compound; symmetry; theory; result
ScCoAl5; P4/mmm; r²SCAN; "phonon-limited resistivity at 300 K along the most conductive direction (r2SCAN) 8.69 μΩ·cm; resistivity anisotropy ρ_max/ρ_min (r2SCAN) 2.39; phonon contribution to the resistivity at 77 K (Ziman formula, r2SCAN meta-GGA) 0.89 μΩ·cm; temperature coefficient of resistivity (TCR) due to electron-phonon scattering at 300 K, calculated with r2SCAN 0.41 % per K; r2SCAN Drude scattering time τ at 300 K 23.4 fs; ħω_p (r²SCAN) 4.41 eV"
PdHg4; Im-3m; r²SCAN; "phonon-limited resistivity at 300 K along the most conductive direction (r2SCAN) 25.85 μΩ·cm; resistivity anisotropy ρ_max/ρ_min (r2SCAN) 1; phonon-limited electrical resistivity at 77 K from the Ziman formula 6.23 μΩ·cm; temperature coefficient of resistivity (TCR) due to electron-phonon scattering at 300 K, calculated with r2SCAN 0.337 % per K; r2SCAN Drude scattering time τ at 300 K 11.0 fs; ħω_p (r²SCAN) 4.14 eV"
LiPdIn2; Fm-3m; r²SCAN; phonon-limited resistivity at 300 K along the most conductive direction (r2SCAN) 9.59 μΩ·cm
WCoP2; P63/mmc; r²SCAN; phonon-limited resistivity at 300 K along the most conductive direction (r2SCAN) 19.50 μΩ·cm
RuRhAl2; Fm-3m; r²SCAN; "phonon-limited resistivity at 300 K along the most conductive direction (r2SCAN) 2.71 μΩ·cm; resistivity anisotropy ρ_max/ρ_min (r2SCAN) 1; phonon contribution to the resistivity at 77 K (Ziman formula, r2SCAN meta-GGA) 0.27 μΩ·cm; temperature coefficient of resistivity (TCR) due to electron-phonon scattering at 300 K, calculated with r2SCAN 0.40 % per K; r2SCAN Drude scattering time τ at 300 K 43.2 fs; ħω_p (r²SCAN) 6.46 eV"
V6IrSi; Pm-3; r²SCAN; phonon-limited resistivity at 300 K along the most conductive direction (r2SCAN) 91.10 μΩ·cm
NaRhH3; Pm-3m; r²SCAN; "phonon-limited resistivity at 300 K along the most conductive direction (r2SCAN) 1.19 μΩ·cm; resistivity anisotropy ρ_max/ρ_min (r2SCAN) 1; phonon contribution to the resistivity at 77 K (Ziman formula, r2SCAN meta-GGA) 0.06 μΩ·cm; phonon-limited (1/ρ)(dρ/dT) at T = 300 K 0.82 % per K; r2SCAN Drude scattering time τ at 300 K 103.3 fs; ħω_p (r²SCAN) 6.31 eV"
ScBC; P6_3/mmc; r²SCAN; "phonon-limited resistivity at 300 K along the most conductive direction (r2SCAN) 6.19 μΩ·cm; resistivity anisotropy ρ_max/ρ_min (r2SCAN) 1.14; phonon contribution to the resistivity at 77 K (Ziman formula, r2SCAN meta-GGA) 0.16 μΩ·cm; phonon-limited (1/ρ)(dρ/dT) at T = 300 K 0.56 % per K; r2SCAN Drude scattering time τ at 300 K 34.5 fs; ħω_p (r²SCAN) 4.69 eV"